Simulation summary

DFT (PBEsol) predicts that Zr4PtCu (space group I422) (+2% biaxial strain in the (100) plane) has a cell volume per atom of 19.3 Å³ per atom.
DFT (PBEsol) gives Ta4BaC6 (space group #123) an elastic stiffness coefficient c33 of 266.1 GPa, an elastic stiffness coefficient c44 of 43.63 GPa, a ν (Hill average) of 0.359, a longitudinal sound velocity vl (polycrystalline) of 5.093 km/s, a polycrystalline transverse sound velocity of 2.386 km/s and an elastic-constant Debye temperature TD of 325.7 K.
CHGNet 0.3.0 (machine-learned potential) predicts that W3GaC2 (space group P63/mmc) has a cell volume per atom of 12.6 Å³ per atom.
rSCAN predicts that AgNi (space group #51) has a net magnetic moment μ of 0.25 μB/atom.
DFT (LDA) gives wolframite-type WZnO4 a calculated bandgap of 2.76 eV.
TM gives Bi4SSeTe4 (space group R3m) a calculated bandgap of 0.26 eV.
DFT (PBEsol) predicts that AgNi3Fe (space group #63) has a DOS within ~0.2 eV of EF of 0.844 states/eV per atom, a near-EF spin polarization of -63.41 %, an isotropic shear modulus μ (Hill approximation) of 75.44 GPa, an E_VRH of 200.2 GPa, a largest on-site spin moment of 2.954 μB and a ν (Hill average) of 0.327.
DFT (r2SCAN) gives ZnHgSeTe (space group #5) (50% unlike-species pairs, P1 ordering) a calculated bandgap of 0.37 eV.